Calculated properties

formula & symmetry & system & method & remark & result \\
\hline
bridged organosilica glass (SiCOH) with 25% CH$_2$ and 75% O bridges (simulated as Si$_{32}$C$_{16}$O$_{48}$H$_{32}$) & - & one Ar atom, guest in the most stable position of one cell, its centre 2.85 Å from the nearest atom of the empty glass, nearest guest–host pair Ar–H at 2.88 Å & r²SCAN+rVV10 & not checked against measurements; the glass is a bond-switching model & solution energy (from the free gas, negative if bound) -0.21 eV; zero-point correction to the solution energy 0.01 eV \\
a-Zr$_2$Al$_2$O$_7$ & - & one He atom, guest in the most stable position of one cell, its centre 2.18 Å from the nearest atom of the empty glass, nearest guest–host pair He–O at 2.32 Å & r²SCAN+rVV10 & not checked against measurements; a learned potential made the glass & solution energy (from the free gas, negative if bound) 0.48 eV; zero-point correction to the solution energy 0.07 eV \\
interstitially incorporated K in amorphous Ta$_2$N & - & initial guess: largest voids, structure relaxed, mean across sites & RPBE on r²SCAN geometries & not checked against measurements; a learned potential made the glass & solution energy (against bulk K) 3.46 eV \\
amorphous Si-O-C network in which 9% of the atoms are C and none are H (model stoichiometry Si$_{42}$C$_{10}$O$_{64}$) & - & one HF molecule, guest in the most stable position of one cell, its centre 2.59 Å from the nearest atom of the empty glass, nearest guest–host pair H–O at 1.68 Å & PBE0-D3(BJ) on r²SCAN+rVV10 geometries & not checked against measurements; the glass is a bond-switching model; for the intact gas, which may also react with the glass & solution energy (from the free gas, negative if bound) -0.46 eV \\
TaC & No. 225 & Cl interstitial defect ($\mathrm{Cl_{i}}$), most stable site, Cl takes a site of C and pushes that atom out, Cl next to 6 C and 6 Ta, host C displaced off the lattice sites, Cl taken from HCl with release of H2 & r²SCAN & not checked against measurements; the small cell strains the interstitial, raising its energy & solution energy (without zero-point energy) 9.08 eV; solution energy (with zero-point energy) 9.09 eV \\
Ni$_3$Si & No. 221 & O trapped at a vacancy of Ni, O with 1 Si and 2 Ni neighbors, incl. vacancy formation, μ_O from H$_2$O with H$_2$ released, μ_Ni from pure Ni & r²SCAN+rVV10 on rescaled r²SCAN geometries & not checked against measurements & solution energy (without zero-point energy) 3.60 eV; solution energy (with zero-point energy from r2SCAN) 3.37 eV \\
Al$_3$Sc & No. 221 & Ta-on-Al substitution ($\mathrm{Ta_{Al}}$) & r²SCAN & not checked against measurements & solution energy (against bulk Ta and bulk Al) 1.23 eV \\
W & No. 223 & O trapped at a vacancy, the lowest of the inequivalent W sites, O next to 4 W, including the vacancy's formation, O taken from O2 gas & r²SCAN & not checked against measurements & solution energy (without zero-point energy) 1.69 eV; solution energy (with zero-point energy) 1.71 eV \\